Computed values

Crystal; System; Functional; Remark; Result
Si2H6* → SiH3SiH2* + H* on the Si-terminated tetragonal MoSi2(112) surface with 2.4 (CH3)3CN/nm² preadsorbed; slab cell with a surface area of 1.65 nm²; r2SCAN+rVV10//rev-vdW-DF2; the same calculation in rev-vdW-DF2 missed its lab check on clean surfaces' barriers; "activation energy (Ea) relative to the adsorbed reactant state 0.75 eV; transition-state energy relative to the separately adsorbed products 1.72 eV; energy of the activated complex relative to the reactant in the gas phase 0.41 eV"
the reaction SiCH2CHCH2* → CH2CHCH2* + Si* on Co/Si-terminated CoSi2(110); -; r2SCAN+rVV10//rev-vdW-DF2; the same calculation in rev-vdW-DF2 missed its lab check; activation energy (Ea) relative to the adsorbed reactant state 1.05 eV
SiF3CH3_ads → SiF2CH3_ads + F_ads on silicon-terminated Mo5Si3(110); -; r2SCAN+rVV10//rev-vdW-DF2; the same calculation in rev-vdW-DF2 missed its lab check; "activation energy (Ea) relative to the adsorbed reactant state 1.02 eV; energy of the activated complex relative to the reactant in the gas phase 0.67 eV"
the reaction SiH3Cl* → SiH3* + Cl* on Si-terminated NiSi2(111) precovered with 9.5 Cl per nm²; 1.15 nm² cell; RPBE//rev-vdW-DF2; "the surface itself rearranges; the layer rearranges into a higher form than its reference, and a lower one may exist; the reactant is unbound in this method, so this means little"; activation energy (Ea) relative to the adsorbed reactant state 4.20 eV
reaction Ir(C2H4)2(acac)* → Ir(CH3C(O)CC(CH3)O)(C2H4)2* + H* on Ir(111) precovered with 15.5 Zn per nm²; 1.61 nm² cell, acac: acetylacetonate; RPBE//rev-vdW-DF2; "the barrier may be far too high, as the path may not begin at the reactant's lowest pose; the reactant is unbound in this method, so this means little"; activation energy (Ea) relative to the adsorbed reactant state 2.64 eV
the reaction HCOOH* → COOH* + H* on Ru(10-15) precovered with 5.9 C2H5 per nm²; 1.35 nm² cell; rev-vdW-DF2; "this method missed its lab check on clean surfaces' barriers; the layer rearranges into a higher form than its reference, and a lower one may exist; the layer has a lower arrangement that the search missed; the search may have missed a lower arrangement of the layer"; activation energy (Ea) relative to the adsorbed reactant state 0.70 eV
reaction AlH3(N(CH3)3)* → AlH3* + N(CH3)3* on Mo(110) precovered with 2.9 (CH3)3CN per nm²; slab cell with a surface area of 1.75 nm²; r2SCAN+rVV10//rev-vdW-DF2; "the same calculation in rev-vdW-DF2 missed its lab check on clean surfaces' barriers; it may split as it lands; only an estimate, as no saddle converged"; activation energy (Ea) relative to the adsorbed reactant state 1.41 eV
reaction AlH3(N(CH3)3)* → AlH2(N(CH3)3)* + H* on Al/Ir-terminated IrAl(110) precovered with 6.8 Cl per nm²; slab cell with a surface area of 1.02 nm²; r2SCAN+rVV10//rev-vdW-DF2; "the same calculation in rev-vdW-DF2 missed its lab check on clean surfaces' barriers; it may split as it lands; the saddle has no imaginary mode on a rigid slab"; activation energy (Ea) relative to the adsorbed reactant state 0.08 eV
SiH2I2* → SiHI2* + H* on the Si-terminated tetragonal WSi2(112) surface with 6.4 CH/nm² preadsorbed; slab cell with a surface area of 1.24 nm²; RPBE//rev-vdW-DF2; "the surface itself rearranges; the layer rearranges into a higher form than its reference, and a lower one may exist; the saddle is mainly another motion than the bond's breaking; the reactant is unbound in this method, so this means little"; activation energy (Ea) relative to the adsorbed reactant state 0.73 eV
SiF2I(ads) → SiFI(ads) + F(ads) on Ti5Si3(0001) with mixed Si/Ti termination; -; optB88-vdW//rev-vdW-DF2; "the same calculation in rev-vdW-DF2 missed its lab check; the program warned about an electronic state; the barrier may be too low, as DFT didn't follow the whole path"; activation energy (Ea) relative to the adsorbed reactant state 0.49 eV
reaction Pt(CH3)2(cod)* → Pt(cyclo[CH2CH2CHCHCH2CHCHCH])(CH3)2* + H* on Pt(111); cod: 1,5-cyclooctadiene; rev-vdW-DF2; "this method missed its lab check; it probably has a faster way to split"; "activation energy (Ea) relative to the adsorbed reactant state 0.51 eV; energy of the activated complex relative to the reactant in the gas phase -1.59 eV"
reaction SiH3N(CH3)2* → N(CH3)2* + SiH3* on Ni-terminated δ-Ni2Si(100) (axes b < a < c) precovered with 13.4 Si per nm²; slab cell with a surface area of 1.05 nm²; optB88-vdW//rev-vdW-DF2; "the same calculation in rev-vdW-DF2 missed its lab check on clean surfaces' barriers; the surface itself rearranges"; "activation energy (Ea) relative to the adsorbed reactant state 0.56 eV; energy of the activated complex relative to the reactant in the gas phase -0.40 eV"
the reaction Ta(cyclo[CCHCHCHCH])(Cp)* → Ta(Cp)* + cyclo[CCHCHCHCH]* on N-terminated ε-TaN(10-11); -; rev-vdW-DF2; "this method missed its lab check; an adsorbate's ring lies on the surface, and has nearly left its metal; a much lower path may exist"; activation energy (Ea) relative to the adsorbed reactant state 1.69 eV
elementary step *SiCl3CH3 → *SiCl2CH3 + *Cl on the Ni/Si-terminated (010) facet of NiSi in the cell setting with b < a < c; -; rev-vdW-DF2; this method missed its lab check; "activation energy (Ea) relative to the adsorbed reactant state 0.76 eV; energy of the activated complex relative to the reactant in the gas phase 0.34 eV"
dissociation of adsorbed CoCl2 into adsorbed CoCl and Cl on C2H5-precovered Al/Co-terminated CoAl(110) (5.5 C2H5/nm²); slab cell with a surface area of 0.91 nm²; RPBE//rev-vdW-DF2; "the layer rearranges into a higher form than its reference, and a lower one may exist; the saddle has no imaginary mode on a rigid slab; the search may have missed a lower arrangement of the layer; the top lies below the separated reactants or products"; activation energy (Ea) relative to the adsorbed reactant state -0.16 eV
reaction Ru(dmbd)(CO)2* → Ru(CO)2* + dmbd* on Al/Ru-terminated RuAl(110); dmbd: 2,3-dimethylbutadiene; RPBE//rev-vdW-DF2; the saddle is mainly another motion than the bond's breaking; activation energy (Ea) relative to the adsorbed reactant state 1.52 eV
hfac ligand loss on Cu(111) (AlH(hfac)* → AlH* + hfac*); hfac: hexafluoroacetylacetonate; optB88-vdW//rev-vdW-DF2; "the same calculation in rev-vdW-DF2 missed its lab check; a much lower path may exist"; activation energy (Ea) relative to the adsorbed reactant state 2.52 eV
reaction Si2Cl6* → 2 SiCl3* on Co/Si-terminated CoSi(100) precovered with 6.8 Cl per nm²; slab cell with a surface area of 1.17 nm²; r2SCAN+rVV10//rev-vdW-DF2; "the same calculation in rev-vdW-DF2 missed its lab check on clean surfaces' barriers; the energy of spin polarization is rev-vdW-DF2's; the layer rearranges into a higher form than its reference, and a lower one may exist; only an estimate, as no saddle converged; the slab's lower magnetic state isn't used"; "activation energy (Ea) relative to the adsorbed reactant state 3.85 eV; energy of the activated complex relative to the reactant in the gas phase 3.34 eV"
the reaction SiH3N(CH3)2* → N(CH3)2* + SiH3* on Si-terminated IrSi(011) (axes b < a < c) precovered with 5.1 F per nm²; 1.57 nm² cell; RPBE//rev-vdW-DF2; "it may split as it lands; the surface itself rearranges; only an estimate, as no saddle converged"; activation energy (Ea) relative to the adsorbed reactant state 1.32 eV
AlHCl2* → AlCl2* + H* on θ-CuAl2(101) (Al/Cu-terminated); -; rev-vdW-DF2; this method missed its lab check; "activation energy (Ea) relative to the adsorbed reactant state 0.19 eV; energy of the activated complex relative to the reactant in the gas phase -1.24 eV"
surface reaction C2H4* → CH2CH* + H* over η2-CuAl(001) (Al/Cu termination, b < c < a setting); -; optB88-vdW//rev-vdW-DF2; the same calculation in rev-vdW-DF2 missed its lab check; "activation energy (Ea) relative to the adsorbed reactant state 1.33 eV; energy of the activated complex relative to the reactant in the gas phase -0.15 eV"
the reaction Si3H8* → SiH3SiH2SiH2* + H* on Si-terminated PtSi(011) (axes b < a < c) precovered with 15.8 Si per nm²; 1.58 nm² cell; rev-vdW-DF2; "this method missed its lab check on clean surfaces' barriers; the search may have missed a lower arrangement of the layer"; "activation energy (Ea) relative to the adsorbed reactant state 0.71 eV; energy of the activated complex relative to the reactant in the gas phase 0.15 eV"
reaction Hf(MeCp)2* → Hf(MeCp)* + (MeCp)* on Si-terminated HfSi(210) (axes b < c < a); -; RPBE//rev-vdW-DF2; -; activation energy (Ea) relative to the adsorbed reactant state 0.50 eV
CH3CHC_ads → CH2CHC_ads + H_ads on aluminum-terminated Ni2Al3(10-11); -; rev-vdW-DF2; this method missed its lab check; activation energy (Ea) relative to the adsorbed reactant state 1.08 eV